Simulation summary

interstitial O2 in an amorphous In–Ga–Zn oxide with atomic ratio In:Ga:Zn = 2:1:3, at a site beside a void where it rests at charge 0 as a triplet O2 molecule, with O bonded to Zn at 2.32 Å, and O bonded to Zn at 2.35 Å, Fermi level at the conduction band minimum, against O2 gas / HSE06 (relaxed in HSE06) (remark: a learned potential made the glass; not checked against measurements, and a related check on crystals missed; without dispersion; one site in one model) / formation energy (charge -1): 1.09 eV / formation energy (charge -2): 0.18 eV
the reaction Al(acac)(CH3)2* → Al(acac)(CH3)* + CH3* on Rh(111), acac: acetylacetonate / harmonic transition-state theory on rev-vdW-DF2 (remark: this method missed its lab check on barriers; a bond is so stretched that an adsorbate may be little more than its pieces) / log10 of the forward rate constant in s⁻¹ (200 °C): 12.7 / log10 of the forward rate constant in s⁻¹ (300 °C): 12.8 / log10 of the forward rate constant in s⁻¹ (400 °C): 12.8